{"compound": "Si(100)-(2×1) surface with every surface dimer terminated by one Cl per atom", "system": "etch step (*Si)2(*SiCl)SiCl + Cl(g) → (*Si)(*SiCl)SiCl2 + *Si• (Cl• breaking the Si-Si back bond; biaxially strained by -2%), 1.14 nm² supercell", "method": "RPBE//r2SCAN+rVV10", "remark": "not checked against measurements; its electronic state is in doubt; without the halogen atom's spin-orbit coupling", "reaction energy referenced to the separated reactants [eV]": -0.61}
{"compound": "Si3H8(ads) → SiH3SiH2SiH2(ads) + H(ads) on C54 TiSi2(111) (Si termination, N(CH3)2 precoverage 3.7 nm⁻²)", "system": "supercell area of 1.36 nm²", "method": "optB88-vdW//rev-vdW-DF2", "remark": "not checked against measurements; an adsorbed state may be short-lived; it may split as it lands; the layer rearranges into a higher form than its reference, and a lower one may exist", "reaction energy at infinite separation of the adsorbed species [eV]": -0.06}
{"compound": "conversion of the ring species cyclo[C(O)CCH2CHCHCHCHCH]* to cyclo[C(O)CCH2CHCHCCHCH]* with release of H* onto Rh(100)", "method": "r2SCAN+rVV10//rev-vdW-DF2", "remark": "not checked against measurements", "reaction energy at infinite separation of the adsorbed species [eV]": -0.25}
{"compound": "AlH(CH3)I* → AlH(CH3)* + I* step on the (101) face of Al/Cu-terminated θ-CuAl2", "method": "RPBE//rev-vdW-DF2", "remark": "this method puts whole depositions too far uphill", "reaction energy at infinite separation of the adsorbed species [eV]": -0.14}
{"compound": "the reaction SiH3CH3* → SiH2CH3* + H* on Ni-terminated δ-Ni2Si(100) (axes b < a < c) precovered with 13.4 Si per nm²", "system": "1.05 nm² cell", "method": "optB88-vdW//rev-vdW-DF2", "remark": "not checked against measurements; the surface itself rearranges", "reaction energy at infinite separation of the adsorbed species [eV]": -1.17}
{"compound": "reaction HfCp(NH)* → Hf(NH)* + (Cp)* on Hf/N-terminated HfN(100)", "method": "r2SCAN+rVV10//rev-vdW-DF2", "remark": "this method puts whole depositions too far uphill", "reaction energy at infinite separation of the adsorbed species [eV]": 1.10}
{"compound": "InGaZnO4 glass", "system": "reaction Ga-O + HBr → Ga-Br + H-O of one molecule with one Ga-O bond, at a 1.84 Å scissile bond chosen as representative, where the attacked gallium has 4 O ligands and the leaving oxygen binds 2 Ga and 1 Zn at 118° and 122° to the bond", "method": "r2SCAN on r2SCAN+rVV10 geometries", "remark": "the same calculation in r2SCAN+rVV10 missed its lab check on reaction energies; a learned potential made the glass; other bonds change too; the search is unsure in glasses with a metal; the molecule falls apart with no barrier; the attacked bond doesn't fully break; includes a lasting rearrangement of the glass", "net reaction energy E_rxn (reference: molecule in vacuum and empty glass matrix, negative values favorable) [eV]": 2.25}
{"compound": "dissociation of HCN* into CN* and H* on the Si-terminated HfSi(210) surface (lattice parameters b < c < a)", "method": "RPBE//rev-vdW-DF2", "remark": "not checked against measurements", "reaction energy at infinite separation of the adsorbed species [eV]": 0.24}